Computed values

| formula | space group | system | method | remark | ionization potential [eV] |
|---|---|---|---|---|---|
| HgCdSeTe (11-20) | R3m, No. 160 | 9.1 Å film | PBE+D3 | - | 5.26 |
| Pb₈Se₅S₃ | - | two-dimensional (2D) nanosheet | HSE06 | doubtful | 7.09 |